Calculated properties

| Compound | Symmetry | Functional | Debye characteristic temperature from elastic data [K] |
|---|---|---|---|
| NaBaAgHfS4 | I-4 | GGA-PBEsol | 183.8 |